NiPdGaAl (space group F-43m)
functional: DFT (r2SCAN)
volume: 13 Å³/atom

SnGeSSe (space group No. 160), +4.5% biaxial strain in the (0001) plane, other dimensions held
functional: r2SCAN0
theoretical bandgap energy: 1.6 eV